First-principles data

When In replacing Cd (In_Cd) (site 2 of 2) in tetragonal Cd3ZnS4 [P-4m2] (1 in 12) is calculated with r²SCAN, the substitution energy is 1.05 eV. When Ti substituting for Ta (next to 4 As and 2 P) in Ta3Nb3AsP5 [P1] (1 in 12) is calculated with r²SCAN, the substitution energy is -0.50 eV. When Al substituting for Ge (site 2 of 3) in SnGe6Si [I-4] (1 in 24) is calculated with r2SCAN+rVV10, the substitution energy is 0.35 eV. We ran r2SCAN+SOC on Nb replacing Hf (Nb_Hf) (site 1 of 2) in rhombohedral Hf2InC [R3m] (1 in 14) (remark: doubtful: it includes the strain energy of another functional's geometry) and found that its substitution energy is 0.57 eV. When Si replacing C (Si_C) in tetragonal TiNb4C4 [I4/m] (1 in 16) is calculated with SevenNet-l3i5 (machine-learned potential), the substitution energy is 1.93 eV. When C substituting for N (site 3 of 7) in ScGa3Al3N7 [Cm] (1 in 21) is calculated with PET-OMat-S (machine-learned potential), the substitution energy is 3.98 eV. We ran r²SCAN on Hf replacing Ti (Hf_Ti) in B19 TiAu [Pmma] (1 in 16) and found that its substitution energy is -0.01 eV. When In replacing Zn (In_Zn) in trigonal BaLaAu2Zn2 [P-3m1] (1 in 8) is calculated with vdW-DF-cx (remark: doubtful: it includes the strain energy of another functional's geometry), the substitution energy is -0.01 eV. We ran r2SCAN+rVV10 on Cr substituting for V in VCo3 [Pm-3m] (1 in 8) and found that its substitution energy is 1.27 eV. When Al replacing Zn (Al_Zn) (site 2 of 2) in rhombohedral MgHgZn2Te4 [R3m] (1 in 8) is calculated with PET-OMat-S (machine-learned potential), the substitution energy is 0.44 eV. When Se replacing O (Se_O) (next to 2 Ge and 1 Ti) in orthorhombic TiGeO4 [Pmc21] (1 in 16) is calculated with PBEsol, the substitution energy is 3.08 eV. We ran optB88-vdW on Ga replacing Au (Ga_Au) (next to 12 Au) in cubic RhAu7 [Fm-3m] (1 in 28) (remark: doubtful: it includes the strain energy of another functional's geometry) and found that its substitution energy is -0.34 eV. We ran mBEEF on Pt replacing Ni (Pt_Ni) in cubic TiCoNiCu [F-43m] (1 in 8) (remark: doubtful: it includes the strain energy of another functional's geometry) and found that its substitution energy is -0.90 eV. When Bi replacing Zr (Bi_Zr) in rhombohedral Hf2ZrS3Se3 [R3] (1 in 4) is calculated with MACE-MPA-0 (machine-learned potential) (remark: doubtful: it includes the strain energy of another functional's geometry), the substitution energy is 4.18 eV. When Zn replacing Cu (Zn_Cu) in orthorhombic MgCu2SnSe4 [Pmn21] (1 in 8) is calculated with PBEsol, the substitution energy is -0.22 eV. We ran rev-vdW-DF2 on Pt replacing Ag (Pt_Ag) in chalcopyrite AgInTe2 (1 in 8) (remark: doubtful: it includes the strain energy of another functional's geometry) and found that its substitution energy is 1.07 eV. We ran r2SCAN+rVV10 on S substituting for Br (next to 6 K) in CsK2Br3 [P-3m1] (1 in 12) and found that its substitution energy is 3.11 eV. We ran vdW-DF2 on Ag replacing Cu (Ag_Cu) in tetragonal RuIrCuAl [P4mm] (1 in 8) (remark: doubtful: it includes the strain energy of another functional's geometry) and found that its substitution energy is 1.44 eV. We ran r2SCAN+rVV10 on Sn replacing P (Sn_P) (next to 4 Ga) in trigonal Ga2Al4N3P3 [P3m1] (1 in 12) (remark: doubtful) and found that its substitution energy is 2.77 eV. We ran r²SCAN on Nb substituting for Zr (6-fold site) in Zr3AlN2 [P63/mmc] (1 in 24) and found that its substitution energy is 1.65 eV. We ran PET-OMat-S (machine-learned potential) on Fe replacing Pt (Fe_Pt) (next to 3 S and 3 Se) in a sheet of VPt3S4Se4 (1 in 9) and found that its substitution energy is 0.27 eV. We ran LDA on Se replacing S (Se_S) (site 5 of 5) in trigonal Cd4Zn4S5Te3 [P3m1] (1 in 15) (remark: doubtful: it includes the strain energy of another functional's geometry) and found that its substitution energy is 0.16 eV. We ran HSE06 on B replacing C (B_C) in cubic Cr23C6 [Fm-3m] (1 in 6) (remark: doubtful: it includes the strain energy of another functional's geometry) and found that its substitution energy is -0.35 eV. When F replacing B (F_B) in cubic YB6 [Pm-3m] (1 in 24) is calculated with LDA (remark: doubtful: it includes the strain energy of another functional's geometry), the substitution energy is -0.57 eV. We ran r2SCAN+D3(BJ) on Mo replacing W (Mo_W) (6-fold site) in a sheet of WSTe (1 in 12) and found that its substitution energy is -0.42 eV. We ran r2SCAN+D3(BJ) on Ge replacing Cd (Ge_Cd) in orthorhombic Cd2SnO4 [Pbam] (1 in 8) and found that its substitution energy is 1.24 eV. When Fe replacing Al (Fe_Al) (site 4 of 4) in tetragonal Ta2NbAl9 [I4/mmm] (1 in 36) is calculated with HSE06, the substitution energy is 0.84 eV. We ran r²SCAN on Ir replacing Pt (Ir_Pt) in tetragonal PtAl8 [I4/mmm] (1 in 8) and found that its substitution energy is 0.04 eV. We ran vdW-DF-C09 on Bi replacing Ni (Bi_Ni) in rhombohedral NiB2SiO6 [R-3] (1 in 7) (remark: doubtful: it includes the strain energy of another functional's geometry) and found that its substitution energy is 1.66 eV. When Pb replacing Bi (Pb_Bi) in cubic Pd2AuBi [Fm-3m] (1 in 8) is calculated with PET-MAD-S 1.6 (machine-learned potential), the substitution energy is -0.06 eV. When Zr replacing U (Zr_U) (next to 2 Fe and 12 Si) in monoclinic U3Fe2Si7 [P2/m] (1 in 6) is calculated with PBEsol, the substitution energy is -0.50 eV. We ran PBEsol on Au replacing Pd (Au_Pd) (next to 2 Mn, 2 Ni and 8 Pd) in tetragonal MnPd6Ni [P4/mmm] (1 in 24) and found that its substitution energy is -0.05 eV.